Computed values

Calculations on the reaction CH4* → CH3* + H* on Al/Ni-terminated NiAl(110) precovered with 5.3 CH3 per nm² (0.94 nm² cell) with RPBE//rev-vdW-DF2 (remark: not checked against measurements) yield a reaction energy with each species adsorbed separately of 1.00 eV.

With PBE0-D3(BJ)/SMD//B3LYP-D4, we obtain for the solution-phase oxidation by HO2⁻ of the Si–Ge linkage in SiH2(OH)–GeH3 (a cluster mimicking SiGe, with water as solvent) (3 more waters included explicitly, 1 mol dm⁻³ etchant, oxidation proceeds stepwise) (remark: this method missed its lab check) a reactant-complex free energy at 25 °C, referenced to the free reactants of -17.0 kJ mol⁻¹, a Gibbs free energy of the first transition state (Si-O bond formation) relative to the separated reactants at 25 °C of 23.9 kJ mol⁻¹, a G_rel of the intermediate (adduct, 25 °C, separated reactants as reference) of -1.4 kJ mol⁻¹, a ΔG(isolated reactants → TS2) at 25 °C (Ge-O formation, Si-Ge and O-O cleavage and H transfer in TS2) of 7.2 kJ mol⁻¹ and a product-complex free energy at 25 °C, referenced to the free reactants of -440.1 kJ mol⁻¹.

Calculations on one N2 molecule in PSG with a 1:8 P:Si atomic ratio (modeled as Si32P4O74) (guest stationary in the most stable position of one cell, its centre 2.73 Å from the nearest atom of the empty glass, nearest guest–host pair N–O at 2.74 Å) with r²SCAN+rVV10 (remark: the glass is a bond-switching model) yield a guest harm. vib. freq. (highest, glass fixed) of 2500 cm^-1, a harmonic vibrational frequency of the guest's 2nd highest mode with the glass atoms frozen of 180 cm^-1, a 3rd highest guest harmonic frequency in the frozen-host approximation of 160 cm^-1, a 4th highest harmonic vibrational wavenumber of the guest in the rigid glass of 120 cm^-1, a 5th highest harmonic vibrational wavenumber of the guest in the rigid glass of 80 cm^-1 and a 6th highest harmonic vibrational wavenumber of the guest in the rigid glass of 50 cm^-1.

Calculations on a Si–vacancy defect pair (Si_Ga–V_N) in GaN (net spin moment: 1 μB for charge +1, 0 μB for charge 0) with r²SCAN + one-dimensional multiphonon theory with HSE06 coupling (remark: a lower electronic state was found; the pair isn't bound at some charges; other routes probably dominate; such values missed their lab check badly, and real capture can be far faster) yield a direct multiphonon electron capture cross-section at 300 K, charge state +1 of 2.7e-19 cm².